Computed values

Si3N4, Si primary knock-on atom (PKA), β-Si3N4 structure, PKA coordinated by 4 N, 182-atom supercell, 0 K, recoil away from a bonded neighbor ~3° off that bond axis, 68° from the direction to a bonded atom, 87° from the c axis, impact parameter 1.4 Å with the N atom 4.8 Å ahead; r2SCAN molecular dynamics; max. PKA displacement (E_PKA = 11.9 eV) 2.06 Å; max. PKA displacement (E_PKA = 14.3 eV) 2.30 Å; max. PKA displacement (E_PKA = 17.2 eV) 2.64 Å; max. PKA displacement (E_PKA = 20.6 eV) 3.22 Å; max. PKA displacement (E_PKA = 24.8 eV) 3.80 Å; max. PKA displacement (E_PKA = 29.7 eV) 4.17 Å